With HSE06, we obtain for MnV2S2Se2 (C2/m) (spins up-up-down) a theoretical band gap of 0.0 eV.
With evGW0@r²SCAN, we obtain for MgSn2Cl6 (C2/m) a theoretical band gap of 4.9 eV.
Calculations on C20H14N2O8 (P-1, No. 2) (under 2 GPa pressure) with HSE06+D3(BJ) yield a theoretical band gap of 2.5 eV.
With LDA, we obtain for TlHO (P-1) (on the lattice of InHO) (remark: doubtful: it relaxed to a cell whose proportions differ from the given one's by over 8%) a theoretical band gap of 0.0 eV.